{"formula": "BeSiB", "sg": "F-43m", "case": "fixed BeAlB cell", "xc": "r2SCAN+SOC", "density of electronic states g(E) within roughly 0.2 eV on either side of the Fermi level [states/eV per atom]": 0.342, "average Fermi velocity [10⁵ m/s]": 10.33, "free-carrier plasma energy averaged over all directions [eV]": 10.05, "direction-averaged ρλ [10⁻¹⁶ Ω m²]": 5.405}
{"formula": "rock-salt PbSe", "sg": "Fm-3m", "case": "(110)-plane biaxial strain: +2.4%, cell clamped out of plane", "xc": "HSE06", "calculated minimum vertical band gap [eV]": 0.938, "total energy per atom referenced to zero strain [meV per atom]": 11.87, "average in-plane stress (tensile positive) [GPa]": 2.553, "observed": "unstrained PbSe (rocksalt, Fm-3m): smallest direct gap = 0.29 eV (300 K, direct)"}
{"formula": "CaCu2SiS4", "sg": "I-42m", "case": "+1.6% uniaxial strain along [100]", "xc": "r2SCAN", "calculated band gap E_g [eV]": 2.08}
{"formula": "WMo2Cr", "sg": "F-43m", "xc": "HSE06", "cell volume per atom [Å3/atom]": 14.5}
{"formula": "ZrAl7", "sg": "Fm-3m", "xc": "PBEsol", "electrical resistivity at 300 K [μΩ cm]": 17.6}
{"formula": "Mg2Cd4SeTe5", "sg": "P3m1", "xc": "PBEsol", "orientationally averaged effective hole mass (harmonic average) [m_0]": 0.226, "VRH shear modulus G [GPa]": 13.40, "VRH Young's modulus [GPa]": 36.22, "elastic stiffness coefficient c11 [GPa]": 62.60, "elastic stiffness coefficient c12 [GPa]": 31.85}
{"formula": "ReIr5", "sg": "Cmmm", "case": "-1.5% biaxial strain parallel to (001)", "xc": "PBEsol", "frequency of the lowest Γ-point optical mode (negative values denote imaginary frequencies) [cm^-1]": 122.2}
{"formula": "RuRh2Pt", "sg": "I-4m2", "case": "ε_[001] = +1%, uniaxial", "xc": "HSE06", "density of electronic states g(E) within roughly 0.2 eV on either side of the Fermi level [states/eV per atom]": 0.882, "average Fermi velocity [10⁵ m/s]": 5.815, "total energy per atom referenced to zero strain [meV per atom]": 1.377, "applied uniaxial stress (σ > 0 for tension) [GPa]": 3.235}
{"formula": "BaSrTe2", "sg": "R3m", "xc": "rev-vdW-DF2", "remark": "doubtful: it includes the strain energy of another functional's geometry", "E_f [eV per atom]": -1.75}
{"formula": "TaNb3C4", "sg": "Pm-3m", "xc": "r2SCAN+SOC", "E_f [eV per atom]": -0.70}
{"formula": "La2EuCaMg2", "sg": "I4/mmm", "xc": "AM05+U", "calculated band gap E_g [eV]": 0.00}
{"formula": "Li5NBr2", "sg": "Immm", "xc": "rSCAN", "cell volume per atom [Å3/atom]": 17.1}